Calculated properties

Al5C3N (space group P63/mmc), interstitial H, in the growth that favours it most by r2SCAN with HSE06 band edges => defect formation energy ΔHD,q (q = +1, EF = EV) -0.07 eV, defect formation energy ΔHD,q (q = -1, EF = EV) 3.34 eV
Na2Ca3B5O8(SO4)2(OH)2Cl (space group C2/c), point defect Be_B, site 4e at 0 0.81 0.25, in the growth that favours it most by r2SCAN with HSE06 band edges (remark: further charges may be stable) => defect formation energy ΔHD,q (q = 0, EF = EV) 1.22 eV, defect formation energy ΔHD,q (q = -1, EF = EV) 3.79 eV
ordered Mg0.75Hg0.25S (space group Pmn2_1), point defect Li_Hg, in the growth that favours it most by r2SCAN with HSE06 band edges => defect formation energy ΔHD,q (q = +1, EF = EV) 0.96 eV, defect formation energy ΔHD,q (q = 0, EF = EV) 1.02 eV, defect formation energy ΔHD,q (q = -1, EF = EV) 1.98 eV
SrCaTeSe (space group R3m), N on Se's site, in the growth that favours it most by r2SCAN+rVV10 with HSE06 band edges (remark: further charges may be stable) => defect formation energy ΔHD,q (q = +1, EF = EV) 2.71 eV, defect formation energy ΔHD,q (q = 0, EF = EV) 2.25 eV, defect formation energy ΔHD,q (q = -1, EF = EV) 2.95 eV